Simulation summary

1. GaAlN2 (Pmc21), (010) surface, 10.9 Å film: PBE calculated smallest direct gap 2.384 eV
2. A15 Nb3Pt (Pm-3n), neutral Nb vacancy, 32-atom cell, Nb-rich: r2SCAN formation energy 2.27 eV
3. W2Se3Te (Pmc21): PBE+D3(BJ) formation energy -0.42 eV/atom
4. Al4AsP3 (P-43m), neutral arsenic interstitial, 32-atom supercell, referenced to the pure elements: MACE-MPA-0 (machine-learned potential) formation energy 3.27 eV
5. Nb2VCN2 (I4/mmm), neutral V vacancy, 30-atom cell: PBE density of states within about 0.4 eV of the Fermi level 0.397 states/eV per atom
6. (11-20)-oriented Cd2S4TeZn3 surface (R3m), 4.1 Å thick film: PBE ionization energy 5.96 eV
7. In3Al2P5 (R3m): PET-OMAD-S (machine-learned potential) volume 23.3 Å³/atom
8. GaIn3P3Sb (Amm2): HSE06 calculated band gap 1.00 eV
9. zirconium disulfide (ZrS2) (P21/c), (001) surface plane, 12.4 Å thick film: PBEsol electron affinity 4.46 eV
10. LaSc2S3 (Immm): SCAN (remark: doubtful: it includes the strain energy of another functional's geometry) formation energy -2.14 eV/atom
11. Ni2PdPtSi4 (Pm): PBEsol density of states within about 0.4 eV of the Fermi level 0.310 states/eV per atom
12. Br2InNbP2 (Pm), sheet, 1 ML: PBE+D3(BJ) formation energy -0.30 eV/atom
13. C3PbSi3Sn (P3m1), sheet, 2 monolayers: rev-vdW-DF2 (remark: doubtful: the k-mesh, or the interpolation on it, may be too coarse) density of states within about 0.2 eV of the Fermi level 0.213 states/eV per atom
14. Al2As7Ga2In3 (R3m): PBEsol lattice constant a 4.137 Å, lattice constant c 71.04 Å
15. MoS3Se3W2 (Cm), sheet, 2 monolayers: LDA (remark: doubtful) electron affinity 3.90 eV
16. cesium hexachlorostannate (Cs2SnCl6) (Fm-3m), (111) surface plane, 11.5 Å thick film: HSEsol electron affinity 3.73 eV
17. PaSO (F-43m), (110) surface, 10.5 Å film: PBEsol density of states within about 0.2 eV of the Fermi level 1.964 states/eV per atom
18. Ba2NbO6Ti (P4/mmm), tantalum-for-titanium substitution, 1 in every 4 substituted: rSCAN density of states within about 0.4 eV of the Fermi level 0.225 states/eV per atom
19. AlInPSb (P3m1): PBE lattice constant a 4.248 Å, lattice constant c 7.119 Å, density 4.396 g/cm³, mean distance to the nearest neighbour 2.581 Å, mean distance from Sb to its 4 nearest neighbours 2.729 Å
20. BiSbTe3 (R3m), sheet, 2 monolayers: PBE+D3(BJ) (remark: doubtful) electron affinity 4.41 eV
21. In2Al2PAs3 (Cm), (010) surface, 8.2 Å film: HSE06@PBE calculated band gap 1.86 eV
22. (11-20)-oriented GeSiSn2 surface (R3m), 6.5 Å thick hydrogen-passivated film: PBE calculated band gap 1.11 eV
23. (11-20)-oriented Cd3SSeTe surface (P3m1), 8.7 Å thick film: revPBE (remark: doubtful: it includes the strain energy of another functional's geometry) surface energy 0.15 J/m2
24. Mn2NiO3 (P-3m1), neutral oxygen interstitial, 48-atom supercell, referenced to the pure elements: r²SCAN+rVV10 (remark: doubtful: it includes the strain energy of another functional's geometry) formation energy 0.91 eV